Simulation summary

the gas-phase dissociation Rh(MeCp)(C4H6)⁺ → Rh(MeCp) + 1,3-C4H6⁺ (ligand: butadiene) was studied in ωB97M-V//ωB97X-D3(BJ) (remark: not checked against measurements), where its dissociation energy D_0 equals 5.22 eV.

Within DD-RSH-CAM, interstitial copper in alpha-alumina (remark: a lower state may be missing; the carriers may be the host's own; this method missed its lab check on levels) is found to have a 300 K emission peak width (FWHM) for capture of a CBM electron by the +2 charge state of 0.92 eV.

Within rev-vdW-DF2, CH3 adsorbed on the clean Cu(111) surface (coverage 1.14 per nm², intact) (remark: the same calculation in r2SCAN+rVV10 missed its lab check) is found to have an Ead (negative values indicate attraction to the surface) of -1.63 eV.

Within DFT-r2SCAN, InP (indium phosphide) (F-43m) (under a constant hydrostatic pressure of 4 GPa, in tension along [111], other stresses relaxed, stress and strain counted from the hydrostatic state) (remark: past the first instability in r2SCAN) is found to have a true axial stress σt under 17.5% tensile strain of 17.1 GPa, a true axial stress σt under 20% tensile strain of 17.6 GPa and a true axial stress σt under 22.5% tensile strain of 17.2 GPa.

polar orthorhombic (Pca21) Hf0.5Zr0.5O2 with Fe on 12.5% of the cation sites and compensating vacancies on 3.12% of the O sites (stress-free, one quasi-random Hf14Zr14Fe4O62 cell, single domain, axis 1 the long one and 3 along the polarization as counted from fluorite) was studied in DFT-HSE06 (remark: not checked against measurements), where its C11 equals 292 GPa, its C22 equals 365 GPa, its C33 equals 364 GPa, its C23 equals 120 GPa, its C13 equals 76 GPa and its C12 equals 112 GPa.

Within DFT-HSE06, an aluminum atom occupying a silicon lattice site in beta-silicon nitride (P63/m) (in its lowest form at each charge) (remark: not checked against measurements) is found to have a formation energy change ΔE_form at the VBM for defect charge -1 and a -1.5% hydrostatic change in cell volume of 113 meV, a formation energy change ΔE_form at the VBM for defect charge -1 and a +1.5% hydrostatic change in cell volume of -113 meV, an E_form(ε_biax = -2%) − E_form(ε_biax = 0), (001) plane, q = -1, EF = EV of 185 meV, an E_form(ε_biax = +2%) − E_form(ε_biax = 0), (001) plane, q = -1, EF = EV of -206 meV, a strain-induced shift in formation energy for the lowest-energy defect orientation, uniaxial stress along [100], -1% strain, q = -1, EF = E_VBM of 8 meV and a strain-induced shift in formation energy for the lowest-energy defect orientation, uniaxial stress along [100], +1% strain, q = -1, EF = E_VBM of -45 meV.

Within RPBE//rev-vdW-DF2, CCHCHCCHC(a) → CHCCHCHC(a) + C(a) on Rh(111) precovered with 3.0 × 10¹⁴ I atoms/cm² (1.01 nm² cell) (remark: not checked against measurements) is found to have a reaction energy with each species adsorbed separately of 0.07 eV.

gas-phase negative ion formation via e⁻ + ZnF(OH) → Zn(OH)⁻ + F was studied in CCSD(T)//ωB97X-D3(BJ) (remark: not checked against measurements), where its thermochemical threshold at 0 K equals 3.80 eV.

Within rev-vdW-DF2//r²SCAN+rVV10, the reaction HBr(g) → Br(surface) + 1/2 H2(g) on Br adsorbed on clean Ge(100)-p(2×2) with tilted dimers, 9.4 atoms/nm² (1.28 nm² cell) (remark: r2SCAN+rVV10 missed its lab check on metals; a rebuilt layer, which a real surface needn't reach) is found to have a mean reaction energy between zero coverage and this coverage of -0.95 eV.

Within LDA on PBEsol geometries, randomly placed interstitial H atoms in Ta (Im-3m) (12.0 per 100 lattice sites) is found to have a Fermi-level DOS per atom of 1.0 states/(eV atom).

An O atom (bonded to 1 In, 1 Ga and 2 Zn; 2.76 Å from the defect) at an O vacancy (charge 0; the missing O was bonded to 2 In and 2 Ga; nearest metals In at 1.6 Å, Ga at 2.0 Å, Ga at 2.4 Å, In at 2.6 Å and Zn at 2.9 Å) in a-InGaZnO4 was studied in LAK on r²SCAN geometries (remark: such values missed their lab check; a learned potential made the glass), where its nuclear quadrupole coupling constant C_Q of ¹⁷O equals -1.69 MHz.

Within HSEsol, Fe on Si's site in α-quartz SiO2 (P3221) (in its lowest form at each charge) (remark: not checked against measurements) is found to have a transition level ε(0/1−) measured from the VBM of 2.39 eV, a pressure derivative of the (0/-1) level position above the valence-band maximum of 49 meV/GPa and a pressure coefficient of the (0/-1) transition level relative to the conduction band, as depth below the CBM of 55 meV/GPa.

An O vacancy (charge +1; the missing O was bonded to 3 In; nearest metals In at 2.2 Å, In at 2.2 Å, In at 2.4 Å, Zn at 3.2 Å and Zn at 3.4 Å) in amorphous In-Zn-O with In:Zn = 1:1 was studied in HSE06 on r²SCAN geometries (remark: not checked against measurements; a learned potential made the glass; it may ionize in a larger cell; this form is never the stable one in HSE06), where its overall ESR hyperfine broadening from In, Ga and H nuclei (standard deviation σ) equals 169.7 mT, its standard deviation of the complete electron paramagnetic resonance line shape from hyperfine coupling to all indium, gallium and hydrogen nuclei but the single largest contributor equals 110.8 mT and its PR_spin (fraction of cell, ≈160 atoms) equals 0.075.

adsorbed SiI3OCH(CH2N(CH3)2)(CH3) on the Ni/Si-terminated (111) surface of NiSi was studied in detailed balance with unit sticking on rev-vdW-DF2 (remark: this method missed its lab check on binding energies), where its lg(k_des/s⁻¹) at T = 200 °C equals 1.8, its lg(k_des/s⁻¹) at T = 300 °C equals 4.9 and its lg(k_des/s⁻¹) at T = 400 °C equals 7.1.

cleavage of chlorine from surface-bound MoOCl, with MoO and Cl both staying adsorbed, on tetragonal MoSi2(112) terminated by silicon was studied in harmonic transition-state theory on rev-vdW-DF2 (remark: this method missed its lab check on barriers), where its 200 °C forward rate constant, log10(k/s⁻¹) equals 4.8, its 300 °C forward rate constant, log10(k/s⁻¹) equals 6.1, its 400 °C forward rate constant, log10(k/s⁻¹) equals 7.1 and its log10 of the reverse reaction rate per site in s⁻¹ at unit coverages and 300 °C equals 7.4.

Within rev-vdW-DF2, the surface reaction BHN(CH3)2_ads → BN(CH3)2_ads + H_ads on single-crystal Mo(321) is found to have a TS B···H distance (bond cleavage) of 1.62 Å, a ν_imag of the transition state (magnitude, slab frozen) of 535 1/cm, a net adsorbate charge at the transition state from Bader analysis of -0.80 e and a zero-point vibrational energy correction to the forward reaction barrier of -0.07 eV.

o-ZrO2 (Pca2₁, polar) ((101) film at +3% biaxial strain, single domain, axis 1 the long one and 3 along the polarization as counted from fluorite) was studied in DFT-PBEsol (remark: not checked against measurements), where its e31 equals -4.13 C/m², its e32 equals -2.87 C/m², its e15 equals -0.38 C/m² and its e24 equals 0.88 C/m².

The etch step (*O)2(*SiH)SiF + HF(g) + H2O(g) → (*O)2SiF2 + *SiH2 + H2O(g) (HF breaking the Si-Si dimer bond, with H2O as the proton's relay; O inserted in two of its back bonds) on Si(100)(2×1)-H, one H atop each dimer atom (1.18 nm² cell) was studied in r²SCAN+rVV10, where its r(Si-F) at the TS, bond formed equals 1.68 Å, its r(O-H) at the TS, bond formed equals 1.02 Å, its r(Si-H) at the TS, bond formed equals 2.35 Å, its fluorine-hydrogen distance in the transition-state geometry, for the bond that breaks equals 1.48 Å, its oxygen-hydrogen distance in the transition-state geometry, for the bond that breaks equals 1.03 Å and its r‡(Si-Si), bond cleaved in the reaction equals 2.92 Å.

Within rev-vdW-DF2, the surface reaction CCHCHO_ads → CCHCO_ads + H_ads on single-crystal Co(0001) (remark: not checked against measurements) is found to have a reaction energy with each species adsorbed separately of 0.00 eV.

Within DFT-PBEsol, Y,F-codoped polar orthorhombic HfO2 (Pca2₁) with Y on 12.5% of cation sites and F on 6.25% of anion sites (stress-free, one quasi-random Hf28Y4O60F4 cell, single domain, axis 1 the long one and 3 along the polarization as counted from fluorite) (remark: not checked against measurements) is found to have an e33 of -1.08 C/m², an e31 of -1.09 C/m², an e32 of -1.14 C/m², an e15 of -0.13 C/m² and an e24 of 0.63 C/m².

Within B2GP-PLYP-D3(BJ)//ωB97X-D3(BJ), the gas-phase dissociative electron attachment e⁻ + SbO2Cl → SbO2⁻ + Cl (remark: not checked against measurements) is found to have a thermochemical threshold at 0 K of -1.04 eV.

the gas-phase ligand exchange NbF5 + SiH3N(CH3)2 → Nb(N(CH3)2)F4 + SiH3F was studied in ωB97M-V on a saddle from the learned potential OrbMol-v2 (remark: not checked against measurements; DFT didn't confirm this saddle), where its electronic energy of the singlet transition state relative to the separated reactants equals -29.1 kJ mol⁻¹.

a freestanding (001)-oriented HfO2 thin film 6 cation layers thick, cut from the ferroelectric orthorhombic Pca2_1 phase (polar axis c, 1×2 cell, with 2 × (OH⁻ added on the positive face and H⁺ added on the negative face), doped with 1 Mg for Hf and 1 O vacancy per 52 Å² cell, dopants in the outermost cation layer at the polarization's negative face) was studied in r²SCAN+rVV10 (remark: not checked against measurements; sensitive to the arrangement of H; the k-mesh can miss a band edge), where its ionisation potential at the positive polar surface equals 6.66 eV, its ionization potential (IP) of the negative polar face equals 5.69 eV, its EA (positive polar face) equals 2.48 eV, its electron affinity (negative polarization face) equals 1.51 eV and its computed band gap Eg (counting any surface states) equals 4.18 eV.

the aqueous-phase conversion of [Ga(C2H8N2)(H2O)4]³⁺ to [Ga(C2H8N2)2(H2O)2]³⁺ by uptake of neutral C2H8N2 and loss of 2 H2O (ligand, in any protonation state: ethylenediamine) was studied in r²SCAN-D4/SMD//B3LYP-D4 with 12 explicit outer waters (remark: the same calculation in ωB97M-V/SMD missed its lab check; the method's mean absolute error on like measurements is 1.9 log units; a structure keeps a stray imaginary mode), where its log10 K_assoc at T = 25 °C equals 8.4.

the first transition state in the aqueous cleavage of the Si-C bond of Si(OH)3-CH2SiH3 (a cluster model of SiC or SiCO) by HF2⁻ (1 further explicit water, etchant at 1 mol/L, associative path; at this point: Si-F forms) was studied in ωB97M-V/SMD//B3LYP-D4, where its Si(central)–C(leaving) Wiberg index equals 0.74, its q_IAO(central Si) equals 1.82 e, its charge of the departing C atom in the intrinsic atomic orbital basis equals -1.12 e and its forming-bond Si–F Wiberg index equals 0.23.

[Al(C2H3O2)(H2O)5]²⁺ dissolved in water (octahedral, singlet, ligand bound by 1 carboxyl O; ligand, in any protonation state: acetate) was studied in B3LYP-D4/C-PCM with no outer waters, where its Al–O coordination distance for the bound carboxyl group equals 1.843 Å, its length of the shortest Al–OH₂ bond equals 1.891 Å and its max. aluminum–water bond length r(Al–Ow) equals 1.938 Å.

Within HSE06 on r²SCAN geometries, an O atom (bonded to 3 Zn; 3.20 Å from the defect) at an O vacancy (charge 0; the missing O was bonded to 1 Ga and 3 Zn; nearest metals Zn at 1.5 Å, Ga at 1.7 Å, Zn at 1.8 Å, Zn at 2.5 Å and Ga at 3.3 Å) in amorphous Ga-Zn-O with Ga:Zn = 1:1 (remark: such values missed their lab check; a learned potential made the glass) is found to have a nuclear quadrupole coupling constant C_Q of ¹⁷O of 4.71 MHz.

Within transition-state theory on HSE06-D3(BJ)//r²SCAN+rVV10, the reaction O-H* + GaCl3 → O-GaCl2* + HCl (first ligand exchange) on hydroxylated wurtzite ZnO(0001), with 5.6 bridging OH per nm² (1.08 nm² cell) (remark: r2SCAN+rVV10 missed its lab check on barriers; the polar slab has an unscreened field; the products lie above the transition state; the saddle may be that of another motion) is found to have a log10 of the rate coefficient in s⁻¹ for the barrier crossing out of an intermediate at 100 °C of -12.8, a log10 of the rate coefficient in s⁻¹ for the barrier crossing out of an intermediate at 200 °C of -7.1, a log10 of the rate coefficient in s⁻¹ for the barrier crossing out of an intermediate at 300 °C of -3.4 and a log10 of the rate coefficient in s⁻¹ for the barrier crossing out of an intermediate at 400 °C of -0.7.

the gas-phase dissociative ionization e⁻ + ZrCpCl3 → ZrCpCl2⁺ + Cl + 2 e⁻ was studied in PBE0-D3(BJ)//ωB97X-D3(BJ) (remark: not checked against measurements), where its thermochemical threshold at 0 K equals 11.55 eV.

Within ωB97M-V//r²SCAN+rVV10, the reaction Ni* + 2 Cl* + 2 NH3(g) → NiCl2(NH3)2(g) at the added Ni atom (originally bonded to 4 Cl) on NiCl2(10-14) with a single NiCl2 unit added (1.44 nm² cell) (remark: not checked against measurements; another spin state is close in energy) is found to have an overall reaction energy per removed atom of -0.82 eV.

Within RPBE + defect scattering theory, off-center C on the Cu site in Cu2Al3 (P-3m1) (remark: not checked against measurements; may depend on the cell's size) is found to have an isotropic average of the dilute-limit defect resistivity per at.% of 28.1 μΩ cm per at.%.

Within DFT-HSE06, a ruthenium atom occupying a hafnium lattice site in monoclinic hafnium oxide (P21/c) (net spin 2 μB at charge 0 and 1 μB at charge -1) (remark: such barriers missed their lab check, and real ones can be far lower) is found to have a Marcus barrier for electron capture in charge state 0 of 1.32 eV.